Computed values

When BaLaCuO4 in I4mm (+2% biaxial strain in the (001) plane) is calculated with r²SCAN (remark: doubtful: two programs disagree under PBEsol), the maximum distance from Cu to its first-shell neighbors is 2.167 Å.